formula; system; theory; remark; result
a-InZnO (In:Zn = 1:2); In atom (bonded to 6 O at 2.09 to 2.32 Å), defect-free, quenched sample 5; LAK on r2SCAN geometries; "such values missed their lab check, which had only other elements; a learned potential made the glass"; ¹¹⁵In NQCC (C_Q) -222 MHz
a-InZnO (In:Zn = 5:1); "In atom (bonded to 5 O; to 6 O without the defect; 3.60 Å from the defect) at interstitial H (charge -1; as a hydroxyl; nearest metals In at 2.4 Å, Zn at 2.5 Å, In at 2.7 Å, In at 2.9 Å and In at 2.9 Å)"; HSE06 on r2SCAN geometries; "such values missed their lab check, which had only other elements; a learned potential made the glass; it may ionize in a larger cell; metals trap two of the electrons, and in HSE06 such forms are almost never as stable as charge +1; the sign means little, as η is near 1"; ¹¹⁵In NQCC (C_Q) 96 MHz
amorphous In-Ga-Zn oxide (In:Ga:Zn = 2:1:2); "In atom (bonded to 5 O; to 4 O without the defect; 2.49 Å from the defect) at an O vacancy (charge +2; the missing O was bonded to 2 In and 1 Ga; nearest metals Ga at 2.0 Å, In at 2.2 Å, In at 2.5 Å, Ga at 3.3 Å and Zn at 3.6 Å)"; LAK on r2SCAN geometries; "such values missed their lab check, which had only other elements; a learned potential made the glass; includes a lasting rearrangement of the glass; the sign means little, as η is near 1"; ¹¹⁵In NQCC (C_Q) 277 MHz
a-InGaO (In:Ga = 1:1); "In atom (bonded to 5 O; 3.66 Å from the defect) at interstitial H (charge -1; as a hydroxyl; nearest metals Ga at 2.3 Å, In at 2.6 Å, In at 2.7 Å, Ga at 2.7 Å and Ga at 2.7 Å)"; LAK on r2SCAN geometries; "such values missed their lab check, which had only other elements; a learned potential made the glass; metals trap two of the electrons, and in HSE06 such forms are almost never as stable as charge +1; includes a lasting rearrangement of the glass; the sign means little, as η is near 1"; ¹¹⁵In NQCC (C_Q) -217 MHz
a-InZnO (In:Zn = 2:1); "In atom (bonded to 5 O; 2.55 Å from the defect) at interstitial H (charge +1; as a hydroxyl; nearest metals Zn at 2.5 Å, In at 2.6 Å, In at 2.6 Å, Zn at 2.7 Å and In at 2.8 Å)"; r²SCAN; "such values missed their lab check, which had only other elements; a learned potential made the glass"; "¹¹⁵In NQCC (C_Q) -145 MHz; EFG asymmetry parameter η 0.71"
amorphous In-Ga-Zn-O (In:Ga:Zn = 3:2:1); "In atom (bonded to 5 O; 3.04 Å from the defect) at interstitial H (charge +1; as a hydroxyl; nearest metals Zn at 2.3 Å, Ga at 2.4 Å, In at 2.6 Å, Ga at 3.0 Å and In at 3.0 Å)"; r²SCAN; "such values missed their lab check, which had only other elements; a learned potential made the glass"; "¹¹⁵In NQCC (C_Q) -263 MHz; EFG asymmetry parameter η 0.70"
amorphous In-Ga-Zn-O (In:Ga:Zn = 2:3:1); "In atom (bonded to 5 O; 3.42 Å from the defect) at an O vacancy with one H 2.5 Å away (charge -1; as H on metal; the missing O was bonded to 2 Ga and 1 Zn; the metals nearest to the vacant site are Ga at 1.4 Å, Zn at 1.6 Å, Ga at 2.9 Å, Ga at 3.4 Å and Zn at 3.4 Å)"; HSE06 on r2SCAN geometries; "such values missed their lab check, which had only other elements; a learned potential made the glass; metals trap two of the electrons, and in HSE06 such forms are almost never as stable as charge +1"; ¹¹⁵In NQCC (C_Q) -413 MHz
amorphous In-Ga-Zn-O (In:Ga:Zn = 1:4:1); "In atom (bonded to 5 O; to 6 O without the defect; 2.52 Å from the defect) at an O vacancy holding one H (charge +1; as H on metal; the missing O was bonded to 1 In and 2 Ga; nearest metals Ga at 2.1 Å, In at 2.5 Å, Ga at 2.6 Å, Ga at 3.2 Å and Ga at 3.4 Å)"; r²SCAN; "such values missed their lab check, which had only other elements; a learned potential made the glass"; "¹¹⁵In NQCC (C_Q) 280 MHz; EFG asymmetry parameter η 0.66"
amorphous In-Ga-Zn-O (In:Ga:Zn = 2:1:3); "In atom (bonded to 5 O; 3.81 Å from the defect) at interstitial H (charge -1; as H on metal; nearest metals Zn at 1.6 Å, In at 1.9 Å, In at 3.1 Å, In at 3.3 Å and Zn at 3.5 Å)"; HSE06 on r2SCAN geometries; "such values missed their lab check, which had only other elements; a learned potential made the glass; usually not the lowest form at this charge"; ¹¹⁵In NQCC (C_Q) 219 MHz
amorphous In-Ga-Zn-O (In:Ga:Zn = 4:1:1); In atom (bonded to 6 O at 2.08 to 2.29 Å), defect-free, quenched sample 5; LAK on r2SCAN geometries; "such values missed their lab check, which had only other elements; a learned potential made the glass"; ¹¹⁵In NQCC (C_Q) -121 MHz
a-InGaO (In:Ga = 2:1); "In atom (bonded to 6 O; 3.99 Å from the defect) at an O vacancy (charge +2; the missing O was bonded to 4 In; nearest metals In at 2.3 Å, In at 2.3 Å, In at 2.5 Å, In at 2.7 Å and Ga at 3.8 Å)"; LAK on r2SCAN geometries; "such values missed their lab check, which had only other elements; a learned potential made the glass"; ¹¹⁵In NQCC (C_Q) -74 MHz
a-InZnO (In:Zn = 1:3); "In atom (with a share of the trapped electrons; neighbours O at 2.21, 2.24 and 2.31 Å; nearest metal Zn at 2.84 Å; 2.73 Å from the defect) at interstitial H (charge -1; as a hydroxyl; nearest metals Zn at 2.3 Å, Zn at 2.4 Å, Zn at 2.4 Å, In at 2.7 Å and Zn at 2.8 Å)"; r²SCAN; "such values missed their lab check, which had only other elements; a learned potential made the glass; it may ionize in a larger cell; metals trap two of the electrons, and in HSE06 such forms are almost never as stable as charge +1; includes a lasting rearrangement of the glass"; "¹¹⁵In NQCC (C_Q) 318 MHz; EFG asymmetry parameter η 0.51"
a-InGaO (In:Ga = 1:5); In atom (bonded to 5 O at 2.04 to 2.60 Å), defect-free, quenched sample 3; LAK on r2SCAN geometries; "such values missed their lab check, which had only other elements; a learned potential made the glass; the sign means little, as η is near 1"; ¹¹⁵In NQCC (C_Q) -203 MHz
a-InZnO (In:Zn = 1:1); "In atom (with a share of the trapped electrons; neighbours O at 2.07, 2.10 and 2.19 Å; nearest metal In at 2.92 Å; 1.41 Å from the defect) at an O vacancy (charge 0; the missing O was bonded to 4 In; nearest metals In at 1.4 Å, In at 2.0 Å, In at 2.4 Å, In at 2.5 Å and Zn at 3.3 Å)"; HSE06 on r2SCAN geometries; "such values missed their lab check, which had only other elements; a learned potential made the glass"; "¹¹⁵In NQCC (C_Q) -220 MHz; EFG asymmetry parameter η 0.76"
amorphous In-Ga-Zn-O (In:Ga:Zn = 10:1:1); "In atom (bonded to 6 O; 3.49 Å from the defect) at an O vacancy holding two H (charge +2; as one H on metal and a hydroxyl; the missing O was bonded to 2 Ga and 1 Zn; nearest metals Ga at 1.8 Å, Zn at 1.9 Å, Ga at 2.8 Å, Ga at 3.2 Å and In at 3.5 Å)"; LAK on r2SCAN geometries; "such values missed their lab check, which had only other elements; a learned potential made the glass"; ¹¹⁵In NQCC (C_Q) -255 MHz
amorphous In-Ga-Zn-O (In:Ga:Zn = 4:2:3); "In atom (bonded to 6 O; to 5 O without the defect; 3.93 Å from the defect) at an O vacancy with one H 2.7 Å away (charge -1; as H on metal; the missing O was bonded to 1 In, 1 Ga and 1 Zn; the metals nearest to the vacant site are Zn at 1.8 Å, In at 1.8 Å, In at 2.8 Å, In at 2.9 Å and Ga at 3.1 Å)"; LAK on r2SCAN geometries; "such values missed their lab check, which had only other elements; a learned potential made the glass; metals trap two of the electrons, and in HSE06 such forms are almost never as stable as charge +1"; ¹¹⁵In NQCC (C_Q) -131 MHz
amorphous In-Ga oxide (In:Ga = 1:2); "In atom (bonded to 6 O; 3.79 Å from the defect) at an O vacancy holding two H (charge +2; as one H on metal and a hydroxyl; the missing O was bonded to 3 Ga; nearest metals Ga at 2.0 Å, Ga at 2.1 Å, Ga at 2.3 Å, Ga at 2.8 Å and Ga at 3.1 Å)"; r²SCAN; "such values missed their lab check, which had only other elements; a learned potential made the glass"; "¹¹⁵In NQCC (C_Q) -249 MHz; EFG asymmetry parameter η 0.60"
amorphous In-Ga-Zn-O (In:Ga:Zn = 3:1:1); In atom (bonded to 5 O at 2.06 to 2.32 Å), defect-free, quenched sample 8; r2SCAN with semicore states; "such values missed their lab check, which had only other elements; a learned potential made the glass; the sign means little, as η is near 1"; ¹¹⁵In NQCC (C_Q) -117 MHz
a-In2O3; In atom (bonded to 5 O at 2.03 to 2.37 Å), defect-free, quenched sample 6; LAK on r2SCAN geometries; "such values missed their lab check, which had only other elements; a learned potential made the glass"; ¹¹⁵In NQCC (C_Q) -343 MHz
a-InGaO (In:Ga = 3:1); "In atom (bonded to 6 O; 3.98 Å from the defect) at interstitial H (charge -1; as H on metal; nearest metals Ga at 1.6 Å, Ga at 2.9 Å, In at 2.9 Å, In at 3.0 Å and Ga at 3.2 Å)"; HSE06 on r2SCAN geometries; "such values missed their lab check, which had only other elements; a learned potential made the glass; usually not the lowest form at this charge"; ¹¹⁵In NQCC (C_Q) -184 MHz
amorphous In-Ga-Zn-O (In:Ga:Zn = 1:1:2); "In atom (bonded to 6 O; 2.94 Å from the defect) at interstitial H (charge -1; as a hydroxyl; nearest metals Zn at 2.4 Å, Zn at 2.4 Å, Zn at 2.5 Å, Zn at 2.8 Å and In at 2.9 Å)"; HSE06 on r2SCAN geometries; "such values missed their lab check, which had only other elements; a learned potential made the glass; it may ionize in a larger cell; metals trap two of the electrons, and in HSE06 such forms are almost never as stable as charge +1; includes a lasting rearrangement of the glass"; ¹¹⁵In NQCC (C_Q) -266 MHz
amorphous In-Ga-Zn oxide (In:Ga:Zn = 1:2:1); "In atom (with a share of the trapped electrons; neighbours O at 2.19 and 2.26 Å; nearest metal Zn at 2.93 Å; 2.32 Å from the defect) at an O vacancy holding one H (charge -1; as H on metal; the missing O was bonded to 1 In and 2 Zn; nearest metals Zn at 1.7 Å, Zn at 1.9 Å, In at 2.3 Å, Ga at 3.3 Å and Ga at 3.7 Å)"; r²SCAN; "such values missed their lab check, which had only other elements; a learned potential made the glass; metals trap two of the electrons, and in HSE06 such forms are almost never as stable as charge +1"; "¹¹⁵In NQCC (C_Q) 341 MHz; EFG asymmetry parameter η 0.51"
amorphous In-Ga-Zn oxide (In:Ga:Zn = 5:1:3); "In atom (bonded to 6 O; 2.49 Å from the defect) at interstitial H (charge +1; as a hydroxyl; nearest metals In at 2.5 Å, In at 2.6 Å, Zn at 2.6 Å, In at 2.7 Å and Zn at 2.7 Å)"; LAK on r2SCAN geometries; "such values missed their lab check, which had only other elements; a learned potential made the glass"; ¹¹⁵In NQCC (C_Q) 203 MHz
amorphous In-Ga-Zn-O (In:Ga:Zn = 5:1:6); "In atom (bonded to 5 O; 3.03 Å from the defect) at interstitial H (charge +1; as a hydroxyl; nearest metals In at 2.6 Å, In at 2.6 Å, Zn at 2.7 Å, Zn at 2.7 Å and In at 3.0 Å)"; r²SCAN; "such values missed their lab check, which had only other elements; a learned potential made the glass"; "¹¹⁵In NQCC (C_Q) 312 MHz; EFG asymmetry parameter η 0.27"